When interstitial O at the asymmetric 61.9° grain boundary (1 -5 5)/(-7 -1 1) (Σ17) in fluorite CoSi2 (site ranked 55 of 77 from the most stable by a learned potential, 0.99 solute atoms per nm²) is calculated with GGA-PBEsol (remark: not checked against measurements; may depend on the cell's size), the energy of segregation from the most favourable site in bulk CoSi₂ (negative if exothermic) is 0.41 eV.